{"formula": "Y2GaSi", "sg": "P21/m", "xc": "r2SCAN", "theoretical density [g/cm^3]": 5.02, "formation energy ΔEcp relative to the most competing phases [meV per atom]": -16, "cohesive energy [eV atom⁻¹]": 4.79, "N(EF) [per eV per atom]": 0.37}
{"formula": "BaP3", "sg": "C2/m", "xc": "r2SCAN", "theoretical density [g/cm^3]": 3.79, "formation energy ΔEcp relative to the most competing phases [meV per atom]": -35}
{"formula": "Sr2Cu3", "sg": "Cmcm", "xc": "r2SCAN", "theoretical density [g/cm^3]": 4.92, "formation energy ΔEcp relative to the most competing phases [meV per atom]": 41, "cohesive energy [eV atom⁻¹]": 3.08, "N(EF) [per eV per atom]": 0.47}
{"formula": "Sm8Pd7InSb16", "sg": "I-4m2", "xc": "PBEsol", "theoretical density [g/cm^3]": 8.88, "formation energy ΔEcp relative to the most competing phases [meV per atom]": 10, "N(EF) [per eV per atom]": 0.54}
{"formula": "BaPt2Al", "sg": "Pnma", "xc": "r2SCAN", "theoretical density [g/cm^3]": 10.55, "cohesive energy [eV atom⁻¹]": 5.10, "N(EF) [per eV per atom]": 0.348}
{"formula": "Hf6Zr3N", "sg": "Cmc21", "xc": "r2SCAN+rVV10", "theoretical density [g/cm^3]": 10.96, "formation energy ΔEcp relative to the most competing phases [meV per atom]": 24, "cohesive energy [eV atom⁻¹]": 6.72, "N(EF) [per eV per atom]": 0.63}
{"formula": "Hf4C3", "sg": "R-3m", "xc": "r2SCAN", "theoretical density [g/cm^3]": 12.52, "formation energy ΔEcp relative to the most competing phases [meV per atom]": 37, "cohesive energy [eV atom⁻¹]": 7.90, "N(EF) [per eV per atom]": 0.37}
{"formula": "La3Ni3Si", "sg": "C2/m", "xc": "r2SCAN", "theoretical density [g/cm^3]": 6.70, "formation energy ΔEcp relative to the most competing phases [meV per atom]": 44, "cohesive energy [eV atom⁻¹]": 4.79, "N(EF) [per eV per atom]": 0.79}
{"formula": "MnIrO4", "sg": "Cmmm", "xc": "r2SCAN", "theoretical density [g/cm^3]": 8.56, "formation energy ΔEcp relative to the most competing phases [meV per atom]": 35, "cohesive energy [eV atom⁻¹]": 5.06, "N(EF) [per eV per atom]": 0.26}
{"formula": "TlNi8B15O32", "sg": "P1", "xc": "r2SCAN+U", "theoretical density [g/cm^3]": 4.98}
{"formula": "ZrSn2", "sg": "Fddd", "xc": "r2SCAN+rVV10", "theoretical density [g/cm^3]": 8.08, "formation energy ΔEcp relative to the most competing phases [meV per atom]": -79, "cohesive energy [eV atom⁻¹]": 4.80, "N(EF) [per eV per atom]": 0.33}
{"formula": "Li2CaAu3", "sg": "P63/mmc", "xc": "r2SCAN", "theoretical density [g/cm^3]": 9.56, "formation energy ΔEcp relative to the most competing phases [meV per atom]": 8, "cohesive energy [eV atom⁻¹]": 3.22, "N(EF) [per eV per atom]": 0.30}
{"formula": "CaHgO2", "sg": "R-3m", "xc": "r2SCAN", "theoretical density [g/cm^3]": 6.57, "formation energy ΔEcp relative to the most competing phases [meV per atom]": -111, "cohesive energy [eV atom⁻¹]": 3.97}
{"formula": "LaPd2O4", "sg": "I41/a", "xc": "r2SCAN", "theoretical density [g/cm^3]": 7.61, "formation energy ΔEcp relative to the most competing phases [meV per atom]": -33, "cohesive energy [eV atom⁻¹]": 5.12, "N(EF) [per eV per atom]": 0.54}
{"formula": "CoNi2AlSi5", "sg": "C2/c", "xc": "r2SCAN", "theoretical density [g/cm^3]": 4.87, "formation energy ΔEcp relative to the most competing phases [meV per atom]": 15, "cohesive energy [eV atom⁻¹]": 5.00, "N(EF) [per eV per atom]": 0.20}
{"formula": "Nb4W2Mo3", "sg": "I4/mmm", "xc": "r2SCAN", "theoretical density [g/cm^3]": 11.41, "formation energy ΔEcp relative to the most competing phases [meV per atom]": 1, "cohesive energy [eV atom⁻¹]": 6.61, "N(EF) [per eV per atom]": 0.53}
{"formula": "MnInSi", "sg": "I4/mmm", "xc": "r2SCAN", "theoretical density [g/cm^3]": 6.58, "formation energy ΔEcp relative to the most competing phases [meV per atom]": 159, "cohesive energy [eV atom⁻¹]": 3.49, "N(EF) [per eV per atom]": 0.62}
{"formula": "stibioclaudetite (SbAsO3)", "xc": "r2SCAN+rVV10", "theoretical density [g/cm^3]": 5.12, "formation energy ΔEcp relative to the most competing phases [meV per atom]": -15, "cohesive energy [eV atom⁻¹]": 4.27}
{"formula": "BiInO4", "sg": "Cmmm", "xc": "r2SCAN", "theoretical density [g/cm^3]": 8.01, "formation energy ΔEcp relative to the most competing phases [meV per atom]": 30, "cohesive energy [eV atom⁻¹]": 3.95, "N(EF) [per eV per atom]": 0.02}
{"formula": "AgZn2InTe4", "sg": "I-4", "xc": "r2SCAN", "theoretical density [g/cm^3]": 5.76, "formation energy ΔEcp relative to the most competing phases [meV per atom]": 8, "cohesive energy [eV atom⁻¹]": 2.62}
{"formula": "L12 ZrPt3", "sg": "Pm-3m", "xc": "r2SCAN", "theoretical density [g/cm^3]": 17.27, "formation energy ΔEcp relative to the most competing phases [meV per atom]": 14, "cohesive energy [eV atom⁻¹]": 6.79, "N(EF) [per eV per atom]": 0.11}
{"formula": "FeAsTe", "sg": "P21/c", "xc": "r2SCANh", "theoretical density [g/cm^3]": 8.06, "experiment": "density = 7.98 g/cm³ (arsenopyrite type, 298 K, X-ray density)"}
{"formula": "CuSbAs2", "sg": "P21/c", "xc": "r2SCAN", "theoretical density [g/cm^3]": 5.74, "formation energy ΔEcp relative to the most competing phases [meV per atom]": 33, "cohesive energy [eV atom⁻¹]": 3.02, "N(EF) [per eV per atom]": 0.07}
{"formula": "Na2Pb2S3", "sg": "R-3m", "xc": "r2SCAN+rVV10", "theoretical density [g/cm^3]": 5.36, "formation energy ΔEcp relative to the most competing phases [meV per atom]": 25, "cohesive energy [eV atom⁻¹]": 3.42}
{"formula": "Hf11N12", "sg": "P-1", "xc": "r2SCAN", "theoretical density [g/cm^3]": 12.87, "formation energy ΔEcp relative to the most competing phases [meV per atom]": -1, "cohesive energy [eV atom⁻¹]": 7.45, "N(EF) [per eV per atom]": 0.22}
{"formula": "La4MgMo2O12", "sg": "P-1", "xc": "r2SCAN+U", "theoretical density [g/cm^3]": 6.17, "formation energy ΔEcp relative to the most competing phases [meV per atom]": 47}
{"formula": "NiCoO3", "sg": "R-3", "xc": "r2SCAN", "theoretical density [g/cm^3]": 6.30, "formation energy ΔEcp relative to the most competing phases [meV per atom]": -2, "cohesive energy [eV atom⁻¹]": 4.78, "N(EF) [per eV per atom]": 0.37}
{"formula": "V12Ge3P", "sg": "Pmmm", "xc": "r2SCAN", "theoretical density [g/cm^3]": 6.86, "formation energy ΔEcp relative to the most competing phases [meV per atom]": 8, "cohesive energy [eV atom⁻¹]": 4.89, "N(EF) [per eV per atom]": 1.23}
{"formula": "iron(II) hydrazinium sulfate (Fe(N2H5)2(SO4)2)", "sg": "P-1", "xc": "r2SCAN+rVV10", "theoretical density [g/cm^3]": 2.45, "formation energy ΔEcp relative to the most competing phases [meV per atom]": 110, "cohesive energy [eV atom⁻¹]": 3.94}
{"formula": "SrCaMgSi2O7", "sg": "P21", "xc": "r2SCAN", "theoretical density [g/cm^3]": 3.34, "formation energy ΔEcp relative to the most competing phases [meV per atom]": 11, "cohesive energy [eV atom⁻¹]": 6.13}
{"formula": "Mg3Au6In", "sg": "P21/m", "xc": "PBEsol", "theoretical density [g/cm^3]": 12.94, "formation energy ΔEcp relative to the most competing phases [meV per atom]": 22, "N(EF) [per eV per atom]": 0.28}
{"formula": "Sr23SnNb4O32", "sg": "Cm", "xc": "r2SCAN", "theoretical density [g/cm^3]": 4.81, "formation energy ΔEcp relative to the most competing phases [meV per atom]": 103, "cohesive energy [eV atom⁻¹]": 5.59}